{"formula": "Al3Hf4C6", "sg": "P63/mmc, hexagonal", "xc": "MACE-MPA-0 (machine-learned potential)", "average volume per atom [Å³ per atom]": 12.1}
{"formula": "Ta2W3NbC6", "sg": "Cm", "xc": "r²SCAN", "average volume per atom [Å³ per atom]": 11.0}